First-principles data

| compound | space group | case | method | result |
|---|---|---|---|---|
| In2GaAl2Sb5 | Imm2 | +1.5% shear strain between [010] and [100] | DFT (PBE) | energy difference ΔE with respect to the unstrained lattice 0.396 meV per atom; shear stress τ 0.260 GPa |
| MgZnO2 | R-3m | [0001] axis strained uniaxially by -1.5% | DFT (r2SCAN) | energy difference ΔE with respect to the unstrained lattice 2.055 meV per atom; uniaxial stress (+ tensile, − compressive) -4.518 GPa |
| HfTi2NiSi4 | Pm | -2% isotropic strain within the (010) plane | PET-OMat-S (machine-learned potential) | energy difference ΔE with respect to the unstrained lattice 8.609 meV per atom; average in-plane stress (tensile positive) -4.789 GPa |
| nitratine (nitrate of soda) | - | +0.75% isotropic strain within the (11-20) plane | PET-OMAD-S (machine-learned potential) | energy difference ΔE with respect to the unstrained lattice 0.204 meV per atom; average in-plane stress (tensile positive) 0.349 GPa |
| corundum-type diindium trioxide | R-3c | applied [1-100]–[0001] shear of +1.5% | DFT (PBEsol) | energy difference ΔE with respect to the unstrained lattice 0.523 meV per atom; shear stress τ 0.900 GPa |
| rock-salt CdS | Fm-3m | +1.5% biaxial strain in the (001) plane | DFT (PBEsol) | energy difference ΔE with respect to the unstrained lattice 3.657 meV per atom; average in-plane stress (tensile positive) 2.137 GPa |
| Pt3Cu | Pmmm | +2.4% uniaxial strain along [001], other dimensions held | MEAM (force field) | energy difference ΔE with respect to the unstrained lattice 7.400 meV per atom; uniaxial stress (+ tensile, − compressive) 6.564 GPa |
| Cu2InGaO4 | Pnnm | +2% (100) biaxial strain, out-of-plane dimension fixed | BLYP | energy difference ΔE with respect to the unstrained lattice 9.756 meV per atom; average in-plane stress (tensile positive) 5.547 GPa |